Computed values

Co4Pt5Ni4 (I4/m) by optPBE-vdW -> density of electronic states g(E) within roughly 0.4 eV on either side of the Fermi level 1.217 states/eV per atom, spin polarization near the Fermi level -53.06 %, maximum spin magnetic moment on a single atom 1.787 Bohr magnetons
AlAuTi (F4̄3m) by DFT-LDA (remark: doubtful: it includes the strain energy of another functional's geometry) -> E_f -0.45 eV atom⁻¹
CaInPt₂ (P6₃/mmc) by GGA-PBEsol -> calculated bandgap 0.00 eV
Al₄Au₃SbSr₂ (P4̄m2), neutral interstitial H atom, simulation box of 30 atoms by GGA-PBEsol -> density of electronic states g(E) within roughly 0.4 eV on either side of the Fermi level 0.392 states/eV per atom
MnNi₂Zn (I4/mmm), (100)-oriented surface, slab thickness = 5.6 Å by HSE -> maximum spin magnetic moment on a single atom 4.267 Bohr magnetons
BeZnSn2As4 (I-42m), neutral Zn vacancy, 32-atom cell by HSE -> calculated widest gap in the density of states around E_F 0.567 eV, calculated occupied-unoccupied gap 0.000 eV
Ga₆HfPt (R3̄m) by GGA-PBEsol -> density of electronic states g(E) within roughly 0.4 eV on either side of the Fermi level 0.314 states/eV per atom
Co₅FeNi₁₂ (Cmmm), (010)-oriented surface, slab thickness = 10.5 Å by HSE12 (remark: doubtful: the cells may be in different spin or electronic states, so their differences needn't come from the stated change) -> magnetic moment per atom 1.34 μB/atom
LaBiTe (Pnma) by MS1 -> electron effective mass m* 0.42 m_0
Al₂As₅Ga₆P₃ (Pm) by GW (G0W0 from HSE06) -> calculated widest gap in the density of states around E_F 1.902 eV, calculated occupied-unoccupied gap 1.902 eV
CuLaSe₂ (P2₁/c), Sb replacing Se (3-fold site), 1/16 substitution by PET-OMat-S (machine-learned potential) -> ΔE_sub 1.87 eV
AsGa₃N₂ (P6₃mc), Mn replacing Ga (next to 4 N), 1/24 substitution by r2SCAN+rVV10 -> ΔE_sub -0.66 eV
CaPt₂Y (P4/mmm) by vdW-DF-C09 -> calculated bandgap 0.00 eV
Bi₃O₆Sc (P2₁/c), (010)-oriented surface, slab thickness = 6.2 Å by GGA-PBEsol -> electron affinity χ 3.40 eV
Hf₃N₄ (Pnma) by HSE -> calculated bandgap 1.94 eV; vs experiment: Hf3N4 (cubic Th3P4 type, I-43d): band gap = 1.8 eV (nearly direct; spectroscopy combined with theory, soft X-ray spectroscopy)
Cd₂Ga₂La₂Zn (Cm) by GGA-PBEsol -> E_f -0.45 eV atom⁻¹
Sc2Si3 (Fdd2), (100) surface, 6.7 Å film by MS1 -> calculated bandgap 0.00 eV
AlBaGe (P6₃/mmc) by r²SCAN -> lattice constant a 4.350 Å, cell length c 20.83 Å
CsTlTeSe2 (C2/m), (010) surface, 8.1 Å film by HSE (remark: doubtful: it includes the strain energy of another functional's geometry) -> surface energy σ 0.21 J m-2
GePrTi (P4/nmm), (100)-oriented surface, slab thickness = 4.0 Å by GGA-PBEsol -> spin polarization near the Fermi level 71.14 %, maximum spin magnetic moment on a single atom 2.277 Bohr magnetons
AlAs₈In₇ (I4̄m2) by GGA-PBEsol -> calculated occupied-unoccupied gap 0.000 eV
Ag₃NiPtY₃ (P6̄2c) by TM -> density of electronic states g(E) within roughly 0.4 eV on either side of the Fermi level 0.625 states/eV per atom
BLaMn₂Si₂ (P4/mmm), Al replacing Si, 1/8 substitution by r2SCAN+rVV10 (remark: doubtful) -> ΔE_sub 0.32 eV
HgPd (P2₁3), (001)-oriented surface, slab thickness = 5.2 Å by v2-sregTM (remark: doubtful) -> density of electronic states g(E) within roughly 0.2 eV on either side of the Fermi level 0.385 states/eV per atom
orthorhombic perovskite O₃ScY, Au replacing Sc, 1/8 substitution by MS1 -> total magnetic moment per cell 2 Bohr magnetons, maximum spin magnetic moment on a single atom 0.850 Bohr magnetons
As₃Fe₂Pt₂SbZr₄ (C2) by MACE-MPA-0 (machine-learned potential) -> arithmetic mean of the Voigt and Reuss shear moduli 51.15 GPa, aggregate Young's modulus Y (VRH) 137.8 GPa, max. Γ phonon freq. (computed cell) 253.1 cm⁻¹, mixing enthalpy with respect to I4̄2d Zr₂FePtSb₂ and I4̄2d Zr₂FePtAs₂ 11.41 meV per atom, Poisson's ratio from the Hill-averaged bulk and shear moduli 0.347, longitudinal wave velocity of the polycrystalline aggregate 4.927 km s⁻¹
AlCoHfIr (F4̄3m), (110)-oriented surface, slab thickness = 8.7 Å by r²SCAN (remark: doubtful) -> E_vac − E_F 4.23 eV
Pd₂Ta₅ (I4/mmm), Hf replacing Ta (next to 5 Pd and 9 Ta), 1/25 substitution by r²SCAN -> density of electronic states g(E) within roughly 0.4 eV on either side of the Fermi level 0.817 states/eV per atom
AsPd₅Pt (P4/mmm), neutral As antisite on the Pd site (12-fold site), simulation box of 28 atoms by r²SCAN -> mean radial shift ⟨Δr⟩ of the defect's first neighbours (negative if inward) -0.015 Å, maximum host-atom displacement 0.167 Å
Au₅Co, slab cut parallel to the (101) plane, ≈11-Å-thick layer, film plane {331} in the underlying cubic frame by GGA-PBEsol -> density of electronic states g(E) within roughly 0.2 eV on either side of the Fermi level 0.693 states/eV per atom, spin polarization near the Fermi level -49.61 %, maximum spin magnetic moment on a single atom 1.907 Bohr magnetons
AsSn₃Te₂ (I4/mmm) by DFT-LDA -> lowest optical-branch frequency at the BZ center (negative for an imaginary mode) -44.23 cm⁻¹
HfIr₂Si₄TiY₄ (I4̄2m) by SOGGA (remark: doubtful) -> density of electronic states g(E) within roughly 0.4 eV on either side of the Fermi level 0.808 states/eV per atom, maximum spin magnetic moment on a single atom 0.000 Bohr magnetons